We ran RPBE//rev-vdW-DF2 on the elementary step cyclo[C(CH2CH)CH(O)CHCHCHCH]* + O* -> cyclo[C(CHCH)CH(O)CHCHCHCH]* + OH* on the Ru(10-11) surface and found that its energy barrier measured from the isolated adsorbed reactants is 1.49 eV.
We ran LDA on rescaled PBEsol geometries on the close-packed step with a triangular microfacet (type B) between (111) terraces of Al3Sc (scandium trialuminide) (L12 structure, unreconstructed, one layer high, from the vicinal (221) surface with terraces 8.3 Å wide, lowest-energy edge termination in PBEsol at midway chemical potentials, whose least coordinated atom is Sc with 7 neighbours, with 0.33 more Sc atoms per period than the crystal and its terraces would have) (remark: such dipoles came out smaller than the few measured ones) and found that its step dipole per period along the edge (positive values lower the work function) is 0.499 D.
We ran TASK on r2SCAN geometries on 3C-SiC (F-43m) with N on 3.7% of the C sites (1.8×10²¹ cm⁻³) (periodic array of neutral dopants, at the undoped r2SCAN lattice, no spin-orbit coupling) (remark: not checked against measurements) and found that its EF relative to the CB edge is 0.745 eV.
We ran transition-state theory on HSE06-D3(BJ)//r2SCAN+rVV10 on the reaction [C2F3O2]* + HfCp(NMe2)3 → NMe2* + [C2F3O2]Hf(C5H5)(NMe2)2 (HfCp(NMe2)3 = (cyclopentadienyl)tris(dimethylamido)hafnium) at a full inhibitor layer of CF3COOH (bound by CF3COOH + NH2* → C2O2F3* + NH3; 3.4 per nm²), less one molecule per cell, on a-Si3N4 surface bearing 4.3 NH2 groups and 4.3 NH groups per nm² (1.16 nm² supercell, gas pressure 10 Pa) (remark: not checked against measurements; a higher saddle may lie on the way; an unconfirmed saddle; its edge-sharing tetrahedra may be unusually reactive; one patch of a glass that a learned potential made; the slab has a lower form; with estimated vibrations) and found that its log10(k/s⁻¹) from the adsorbed state at 250 °C is -24.9.
We ran r2SCAN+rVV10//rev-vdW-DF2 on Si2H6* + I* → SiH3SiH2* + HI* on the Si-terminated HfSi(210) surface (b < c < a) (remark: the same calculation in rev-vdW-DF2 missed its lab check) and found that its energy barrier measured from the isolated adsorbed reactants is 1.56 eV.
When Ni4HfP2 (space group P4_2/mnm, no. 136) (relaxed using the r2SCAN functional) is calculated with PBEsol + Boltzmann transport with a constant mean free path (remark: the same calculation in r2SCAN missed its lab check), the ordinary Hall effect (OHE) coefficient in a weak a-axis magnetic field at 295 K (negative for electrons) is 0.665 ×10⁻¹⁰ m³/C, the low-field ordinary Hall coefficient RH at 295 K for B ∥ c is 0.492 ×10⁻¹⁰ m³/C and the orientationally averaged weak-field ordinary Hall coefficient at 295 K is 0.607 ×10⁻¹⁰ m³/C.
We ran RPBE on the Cu–vacancy pair moving on the Au sublattice in Au (gold) (space group Fm-3m, no. 225) (path: the lowest for long-range travel) (remark: a rival form or path lies close; the same calculation in PBEsol missed its lab check) and found that its pressure derivative of the migration barrier, dE_m/dP is 3.3 Å^3, its dE_m/dε for in-plane biaxial strain, (111) plane (ε > 0 in tension, min. over orientations) is -21 meV/%, its rate of change of the diffusion barrier with equibiaxial tensile strain in the (111) plane, highest value over orientations is -7 meV/%, its (∂Em/∂ε)_min over orientations, uniaxial stress along [100], tension positive is -31 meV/% and its max. dE_m/dε over orientations (uniaxial stress ∥ [100], tensile ε > 0) is 13 meV/%.
We ran DFT (PBEsol) on the band of the Si-H stretch of SiH bonded to two Cl and Si (one mode per cell) at the reacting site after the step SiHCl3(g) → SiHCl2* + Cl* (at two bonded surface atoms (bare Si and bare Si)) on otherwise hydrogen-terminated Si(110) surface (A_cell = 1.3 nm²) (remark: not checked against measurements; the product may have lower forms; rough, from few k-points) and found that its infrared intensity per cell, sum of the two in-plane polarizations is 230 km/mol.